Formula & Space group & System & Functional & Result \\
\hline
In2BiSbTe6 & R3m, #160 & (001)-plane biaxial strain: -1% & PBE+D3(BJ) & strain-induced change in total energy 1.214 meV per atom; ⟨σ∥⟩ (tension positive) -0.624 GPa \\
bismuth monotelluride (BiTe) & P-3m1, #164 & +1.6% biaxial strain parallel to (0001), zero out-of-plane strain & GFN1-xTB (tight binding) & strain-induced change in total energy 6.919 meV per atom; ⟨σ∥⟩ (tension positive) 2.113 GPa \\
MnNi6O8 & R-3m, #166 & (0001)-plane biaxial strain: +0.5% & PET-OMat-S (machine-learned potential) & strain-induced change in total energy 0.484 meV per atom; ⟨σ∥⟩ (tension positive) 1.502 GPa \\
HgCdSTe & P3m1, #156 & [0001] axis strained uniaxially by -0.5% & GGA-PBE & strain-induced change in total energy 0.172 meV per atom; σ_uniaxial (tensile > 0) -0.294 GPa \\
TiCr2S4 & C2/m, #12 & [001] axis strained uniaxially by -1% & SevenNet-0 (machine-learned potential) & strain-induced change in total energy 0.518 meV per atom; σ_uniaxial (tensile > 0) -0.951 GPa \\
Mg3As2 & Pn-3m & +1.6% biaxial strain in the (001) plane & PET-OMat-S+D3(BJ) (machine-learned potential) & strain-induced change in total energy 3.879 meV per atom; ⟨σ∥⟩ (tension positive) 1.647 GPa \\
Ti4CuLiS8 & F-43m, #216 & [111] axis strained uniaxially by +1% & GGA-PBE & strain-induced change in total energy 0.523 meV per atom; σ_uniaxial (tensile > 0) 0.906 GPa \\
Ga2In2P3As & R3m, #160 & uniaxially strained by +3% along [0001], zero transverse strain & GGA-PBEsol & strain-induced change in total energy 8.878 meV per atom; σ_uniaxial (tensile > 0) 4.026 GPa \\